Computed values

Crystal, Symmetry, Case, Functional, Remark, Maximum atom-resolved spin moment [μB]
AuCoO2 (gold cobalt oxide), R-3m, "(11-20) face, 4.3 Å slab", r2SCAN+rVV10, -, 2.645
LiLa2RuO6, P21/c, "neutral O interstitial, 40-atom cell", r2SCAN, "not the ground state; doubtful: differences from other cells or methods may come from unequal k-meshes, smearings or other settings", 1.719
MgSc2MoO6 (magnesium scandium molybdenum oxide), R3, -, mBEEF, -, 1.651
ScRhZn4 intermetallic, F-43m, "neutral V(Rh), 24-atom supercell", optB86b-vdW, -, 0.081
hollandite-type KCr4O8, -, -, HSEsol, -, 2.133
LiBH4, Ama2, "neutral Cu(i), 48-atom supercell", r2SCAN, -, 0.122
Fe2Pt2Pd5 intermetallic, C2/m, "(010) face, 3.8 Å slab", HISS, doubtful: the result may have an error that comes from the set-up or the analysis, 3.582
KCrS2, P-3m1, "(11-20) surface, 3.6 Å film", HSEsol, -, 3.102